LAK on r2SCAN geometries run on amorphous InGaZnO₄ with a low mass density of 5.24 g cm⁻³, Zn atom (bonded to 4 O; 3.65 Å from the defect) at interstitial H (charge -1; as a hydroxyl; nearest metals Ga at 2.5 Å, In at 2.6 Å, Zn at 2.8 Å, In at 3.0 Å and In at 3.1 Å) (remark: such values missed their lab check; a learned potential made the glass; metals trap two of the electrons, and in HSE06 such forms are almost never as stable as charge +1) finished: zinc-67 quadrupolar coupling C_Q = -18.0 MHz